First-principles data

We ran r²SCAN+rVV10 on rev-vdW-DF2 geometries on an ordered monolayer of the thiol C6HF5S (R-SH → RS* + ½ H2, R = pentafluorophenyl) on clean molybdenum (110) surface (1-molecule cell, 2.86 molecules/nm²) (remark: this kind of calculation missed its lab check; such changes were mostly too negative; a packing with broken molecules is lower, so the layer may not last) and found that its ΔΦ is -0.02 eV.

We ran HISS on Bi replacing Ga in zinc-blende GaAs (spin state with total moment 0 μB for defect charge +2 and 1 μB for defect charge +1) and found that its ΔQ in the one-dimensional configuration coordinate diagram (+2/+1) is 1.55 amu^½ Å and its largest single-atom relaxation between charge states +2 and +1 is 0.07 angstrom.

When the reaction In-O + NH3 → In-NH2 + H-O of one molecule with one In-O bond in InGaZnO₄ in non-crystalline form (at one 2.27 Å bond picked for a low product, with the attacked In bonded to 5 O, and the leaving O to 1 Ga, 2 Zn and 1 In at angles of 90°, 95° and 118° to the bond) is calculated with transition-state theory on r²SCAN+rVV10 (remark: not checked against measurements; a learned potential made the glass; other bonds change too; may be several orders of magnitude too high; the search is unsure in glasses with a metal; includes the molecule's move from another atom, where it may react more easily; the attacked bond doesn't fully break; no tunnelling or back reaction), the log₁₀ k (k in s⁻¹, from the reactant complex, 25 °C) is -18.4.

When a complex of Sn replacing Ga and Ca replacing Ga in beta-Ga₂O₃ (charge +1, spin 1/2, on the Ga site with 6 O at a mean 2.00 Å and the Ga site with 6 O at a mean 2.00 Å, about C1 symmetry, nucleus: Ca with 6 O at 2.12 to 2.32 Å, part of the defect, 2.3 Å from the atom with the most spin) is calculated with DD-PBE0 on HSE06 geometries, the ⁴³Ca quadrupolar coupling constant CQ is -4.16 MHz and the N↑ − N↓ in the atom's Voronoi cell is -0.001 electrons.